## a-SiO2 with surface Si–CH3 groups (4.1 nm⁻²), one impact of a neutral 15 eV Ar atom, along the surface normal, aiming point 0.1 Å from the uppermost Si atom, trajectory missing H 1.7 Å above the top by 1.28 Å and C 0.8 Å above the top by 1.40 Å, 0 K slab, depth d > 0 below the host's highest atom, d < 0 above it
r2SCAN molecular dynamics results
remark: the total energy wasn't well conserved; one trajectory, not a mean; a learned potential made the glass
E_kin,proj(t = 1.3 fs): 15.00 eV
E_kin,proj(t = 8.8 fs): 14.93 eV
E_kin,proj(t = 16.3 fs): 14.42 eV
E_kin,proj(t = 23.8 fs): 12.86 eV
E_kin,proj(t = 32.8 fs): 9.79 eV
E_kin,proj(t = 44.8 fs): 3.07 eV

## H-passivated 2×1 Si(100) surface with each dimer atom capped by a single H, one impact of a neutral 25 eV Kr atom, normal incidence, b = 1.92 Å and 0.14 Å to Si atoms at 1.2 Å and 2.5 Å below the top respectively, T_s = 0 K, depth counted from the highest atom of the host, positive below
r2SCAN molecular dynamics results
remark: one trajectory, not a mean
E_kin,proj(t = 1.3 fs): 25.02 eV
E_kin,proj(t = 9.8 fs): 24.96 eV
E_kin,proj(t = 18.4 fs): 24.77 eV
E_kin,proj(t = 27.1 fs): 24.16 eV
E_kin,proj(t = 35.9 fs): 22.17 eV
E_kin,proj(t = 45.4 fs): 17.01 eV

## Cl-exchanged β-Si3N4(0001) (6.0 NH2 and 6.0 NH per nm², 6.0 NH2→Cl exchanges per nm²), one impact of a neutral 50 eV Ar atom, incident along the surface normal, aim point 0.1 Å from the topmost Si, trajectory 1.00 Å from Cl (1.7 Å above the top) and 0.10 Å from Si (0.1 Å below the top), T = 0 K, depth measured down from the topmost host atom (negative above)
r2SCAN molecular dynamics results
remark: one trajectory, not a mean
E_kin,proj(t = 32.1 fs): 18.26 eV
E_kin,proj(t = 72.7 fs): 2.52 eV
E_kin,proj(t = 125.9 fs): 2.94 eV
E_kin,proj(t = 191.3 fs): 3.05 eV
E_kin,proj(t = 238.8 fs): 3.07 eV